DFT results

monoclinic Cu<sub>2</sub>AsO<sub>4</sub>Cl [P2<sub>1</sub>/m], 300 K by r²SCAN -> κ<sub>L</sub> ∥ a (within one 100 nm grain) 1.6 W/(m·K), intragrain lattice thermal conductivity along b for a grain size of 100 nm 2.4 W/(m·K), phonon thermal conductivity in the c direction inside one 100 nm grain 3.0 W/(m·K)
monoclinic GeSi<sub>2</sub>S<sub>6</sub> [C2/c], 300 K by r²SCAN -> κ<sub>L</sub> ∥ a (within one 100 nm grain) 2.3 W/(m·K), intragrain lattice thermal conductivity along b for a grain size of 100 nm 2.1 W/(m·K), phonon thermal conductivity in the c direction inside one 100 nm grain 1.8 W/(m·K)
tetragonal ZnLa<sub>2</sub>BaS<sub>5</sub> [I4/mcm], 300 K by r²SCAN -> κ<sub>L</sub> ∥ a (within one 100 nm grain) 1.1 W/(m·K), intragrain lattice thermal conductivity along b for a grain size of 100 nm 1.1 W/(m·K), phonon thermal conductivity in the c direction inside one 100 nm grain 1.1 W/(m·K)
Eu2GeOsO8 [C2], at 600 K by r²SCAN -> κ<sub>L</sub> ∥ a (within one 100 nm grain) 1.9 W/(m·K), intragrain lattice thermal conductivity along b for a grain size of 100 nm 1.4 W/(m·K), phonon thermal conductivity in the c direction inside one 100 nm grain 2.0 W/(m·K)